Compound & Case & Theory & Remark & Result \\
\hline
bare tungsten(110) & SiH2I2 adsorbed, 1.13 nm² cell & r2SCAN+rVV10 & a lower, reacted state exists & Δμ$_{z}$ of the cell on adsorption, with z along the outward normal and positive meaning positive end outward 0.24 e Å; change in work function upon adsorption -0.38 eV; adsorption-energy ZPE correction -0.04 eV; molar entropy of adsorption (harmonic) at 250 °C and 1 bar -185 J/(mol K) \\
gas-phase reaction AgEt → AgH + C2H4 & - & transition-state theory on PBE0-D3(BJ) & not checked against measurements & log10 k∞ (s⁻¹) at 200 °C -12.2; log10 k∞ (s⁻¹) at 300 °C -7.8; log10 k∞ (s⁻¹) at 400 °C -4.7 \\
the gas-phase dissociation MoCp(allyl)(CO)⁺ → MoCp(allyl) + CO⁺ & - & ωB97M-V//ωB97X-D3(BJ) & not checked against measurements; a ground state's spin is unsure & reaction energy for dissociation at 0 K 9.69 eV \\
gas-phase dissociative electron attachment e⁻ + BMe3(PH3) → BMe2(PH3)⁻ + CH3 & - & PBE0-D3(BJ)//ωB97X-D3(BJ) & not checked against measurements & thermochemical reaction threshold ΔE(0 K) 3.09 eV \\
F on O's site in amorphous In-Zn oxide (In:Zn = 1:1) & mean over sites & HISS & a learned potential made the glass; not checked against measurements; the sites that gave a value needn't be typical & incorporation energy of ½F$_{2}$ into the O vacancy (initial charge 0, final charge +1, Fermi energy at the CBM, negative if exothermic) -4.68 eV \\
3L-MoS$_{2}$ in the AbA/BcB/CaC configuration & sites lettered from the bottom, anions in capitals & DFT-LDA & not checked against measurements & lattice parameter fixed to that of the isolated monolayer 3.120 Å; electrostatic potential difference (vacuum above minus vacuum below) -168.0 mV; 2D sheet polarization normal to the plane (positive toward the top) -1.488 pC/m \\
amorphous SiO$_{2}$ with 4.1×10¹⁴ OH/cm² & reaction O-SiH(NMe2)2* + H2O → O-SiH(NMe2)(OH)* + HNMe2 (co-reactant's ligand exchange; following O-H* + SiH(NMe2)3 → O-SiH(NMe2)2* + HNMe2; the grafted Si is bonded to one O of the surface), 1.45 nm² cell & transition-state theory on rev-vdW-DF2//r2SCAN+rVV10 & r2SCAN+rVV10 missed its lab check on barriers; a higher saddle may lie on the way; one patch of a glass that a learned potential made & log10(k/s⁻¹) from the adsorbed state at 300 °C 9.7; log10(k/s⁻¹) from the adsorbed state at 400 °C 10.3 \\
Al/Ta-codoped Hf$_{0.5}$Zr$_{0.5}$O$_{2}$ in the antipolar Pbca phase, 6.25 cation% Al and 6.25 cation% Ta & stress-free, one quasi-random Hf14Zr14Al2Ta2O64 cell & r2SCAN+rVV10 & - & effective coordination number (ECN) of Al 5.4; mean bond length around Al 1.977 Å; effective coordination number (ECN) of Hf 6.8; mean bond length around Hf 2.132 Å; effective coordination number (ECN) of Zr 6.8; mean bond length around Zr 2.143 Å \\
polar orthorhombic Pca2₁ HfO$_{2}$ with an O vacancy at the 180° domain wall on (010) & with the tetragonal pattern reversed and the polar layers in register, which is locally Pbca, charge 0, defect at (0.25, 0.75, 0.25) of the non-polar parent's cell, 3-fold O site, one defect per 53 Å² of wall & r2SCAN on r2SCAN+rVV10 geometries & not checked against measurements & defect–domain-wall binding energy (positive = attractive) 0.013 eV; energy difference between the two domains (absolute value) 0.000 eV \\
gas-phase reaction B(CH2Ph)Cl2 → BCl2 + CH2Ph & - & a collision-limit estimate on r2SCAN-D4//PBE0-D3(BJ) & not checked against measurements & upper limit of log10 k∞ (k∞ in s⁻¹) at 200 °C -18.6; upper limit of log10 k∞ (k∞ in s⁻¹) at 300 °C -11.9; upper limit of log10 k∞ (k∞ in s⁻¹) at 400 °C -7.2 \\
the aqueous oxidation of the Si-Si bond of SiF-Si across the dimer of a nine-atom cage cut from Si(100) and capped with H (a cluster model of silicon) by HO2⁻ & 3 further explicit waters, etchant at 1 mol/L, multistep oxidation & PBE0-D3(BJ)/SMD//B3LYP-D4 & this method missed its lab check & Gibbs energy change ΔG for forming the prereaction complex from the separated reactants at 25 °C 22.9 kJ/mol; ΔG‡(TS1) vs. separated reactants (Si–O formation + H transfer, 25 °C) 40.0 kJ/mol; free energy of intermediate 1 (adduct) at 25 °C with respect to the separated reactants -13.1 kJ/mol; G(TS2) − G(separated reactants) for the Si–Si bond-breaking step at 25 °C -0.7 kJ/mol; Gibbs free energy change at 25 °C from the separated reactants to the second intermediate, with the bond broken and a new group bonded to the central atom -17.1 kJ/mol; Gibbs energy of the third transition state relative to the separated reactants (Si-O forms, O-O breaks and 2 H transfers, 25 °C) 24.8 kJ/mol \\
W adsorbed on free-standing single-layer h-BN & - & dielectric-dependent range-separated hybrid r2SCAN & the conduction band edge is a weakly bound state; such values missed their lab check & (0/+) defect level below the bottom of the conduction band 4.84 eV; (-/0) defect level below the bottom of the conduction band 1.22 eV \\